Simulation summary

crystal & space group & system & method & result \\
\hline
PbSe₃ & P2₁/m & NSP calculation & rev-vdW-DF2 & formation energy per atom -0.18 eV atom⁻¹ \\
YPd₃S₄ & Pm3̄n & - & DFT (r2SCAN) & bulk modulus 116 GPa \\